Calculated properties

[SevenNet-l3i5 (machine-learned potential)] Sn2Ge3 (space group Imm2): arithmetic mean of the Voigt and Reuss shear moduli = 15.61 GPa, modulus of elasticity (Hill average) = 42.70 GPa, ω_max(Γ) of the simulation cell = 218.2 cm^-1, polycrystalline Poisson's ratio ν (Hill average) = 0.368, empirical Vickers hardness estimate = 2.356 GPa, longitudinal wave velocity of the polycrystalline aggregate = 3.728 km/s
[PET-OMat-S (machine-learned potential)] Y2Au3Si (space group R-3m): arithmetic mean of the Voigt and Reuss shear moduli = 35.32 GPa, modulus of elasticity (Hill average) = 94.61 GPa, elastic constant C11 = 150.6 GPa, elastic constant C12 = 89.90 GPa, elastic constant C13 = 61.23 GPa, elastic constant C33 = 157.9 GPa